diamond cubic Si (space group Fd-3m), interstitial Ir atom (Ir_i), N↑ − N↓ equivalent to 0 μB at q = +1 and 1 μB at q = 0 by HSE06 + one-dimensional multiphonon theory (remark: the spin is unsure; from an extrapolated curve; such values missed their lab check badly, and real capture can be far faster) → hole-capture cross section of the 0 charge state at room temperature, direct multiphonon process 4.9e-15 cm², hole-capture cross section of the 0 charge state at 150 K, direct multiphonon process 1.1e-15 cm², hole-capture cross section of the 0 charge state at 450 K, direct multiphonon process 8.1e-15 cm², hole capture coefficient C_p at room temperature by direct multiphonon capture, initial charge state 0 7.6e-08 cm³/s, local Arrhenius activation energy of the cross-section for capturing a hole at charge 0, near 300 K 0.04 eV
monoclinic HfO2, H–N complex (H_i–N_i), total spin moment of 1 μB in the +3 charge state and 0 μB in the +2 charge state, with a metastable structure in the +2 charge state by HSE06 + one-dimensional multiphonon theory (remark: the pair isn't bound at some charges; the host also self-traps holes; the repulsion is overstated; such values missed their lab check badly, and real capture can be far faster) → hole-capture cross section of the +2 charge state at room temperature, direct multiphonon process 1.8e-20 cm², hole-capture cross section of the +2 charge state at 150 K, direct multiphonon process 5.6e-22 cm², hole-capture cross section of the +2 charge state at 450 K, direct multiphonon process 8.6e-20 cm², hole capture coefficient C_p at room temperature by direct multiphonon capture, initial charge state +2 1.2e-13 cm³/s, local Arrhenius activation energy of the cross-section for capturing a hole at charge +2, near 300 K 0.11 eV
InGaZnO4 (space group P2/m), Ir on Ga's site, with its cations ordered, net spin 1 μB at charge +1 and 2 μB at charge 0 by r²SCAN + one-dimensional multiphonon theory with HSE06 coupling (remark: such values missed their lab check badly, and real capture can be far faster) → σ_n(T = 300 K) for direct multiphonon capture of an electron at a defect of charge +1 2.6e-15 cm²
wurtzite GaN (space group P63mc), substitutional Si on the N site (Si_N), N↑ − N↓ equivalent to 0 μB at q = +5 and 1 μB at q = +4 by r²SCAN + one-dimensional multiphonon theory with HSE06 coupling (remark: it has rearranged away from the named sites; one charge is never the lowest (negative U); the same atoms are lower as another defect; an unsure charge correction; the carrier changes its orbital on the way; from an extrapolated curve; other routes probably dominate; such values missed their lab check badly, and real capture can be far faster) → σ_n(T = 300 K) for direct multiphonon capture of an electron at a defect of charge +5 5.1e-20 cm²
bixbyite In2O3, substitutional P on the O site (P_O), N↑ − N↓ equivalent to 1 μB at q = +2 and 0 μB at q = +1 by HSE06 + one-dimensional multiphonon theory (remark: it has rearranged away from the named sites; one charge is never the lowest (negative U); other routes probably dominate; such values missed their lab check badly, and real capture can be far faster) → σ_n(T = 300 K) for direct multiphonon capture of an electron at a defect of charge +2 6.3e-15 cm², σ_n(T = 150 K) for direct multiphonon capture of an electron at a defect of charge +2 1.2e-14 cm², σ_n(T = 450 K) for direct multiphonon capture of an electron at a defect of charge +2 4.2e-15 cm², direct multiphonon rate coefficient for electron capture at room temperature into the defect with initial charge q = +2 1.6e-07 cm³/s, activation energy of the electron capture cross-section near 300 K, charge state +2 -0.03 eV
β-Si3N4, substitutional Ir on the Si site (Ir_Si), N↑ − N↓ equivalent to 0 μB at q = -3 and 1 μB at q = -4 by HSE06 + one-dimensional multiphonon theory (remark: an unsure charge correction; other routes probably dominate; the repulsion is overstated; such values missed their lab check badly, and real capture can be far faster) → σ_n(T = 300 K) for direct multiphonon capture of an electron at a defect of charge -3 3.2e-23 cm², σ_n(T = 450 K) for direct multiphonon capture of an electron at a defect of charge -3 3e-22 cm², direct multiphonon rate coefficient for electron capture at room temperature into the defect with initial charge q = -3 4.4e-16 cm³/s, activation energy of the electron capture cross-section near 300 K, charge state -3 0.16 eV
4H-SiC (space group P63mc), interstitial Pt atom (Pt_i), N↑ − N↓ equivalent to 1 μB at q = +1 and 0 μB at q = 0 by DD-r²SCAN + one-dimensional multiphonon theory with HSE06 coupling (remark: from an extrapolated curve; depends on where the coupling is taken; such values missed their lab check badly, and real capture can be far faster) → hole-capture cross section of the 0 charge state at room temperature, direct multiphonon process 1.6e-17 cm²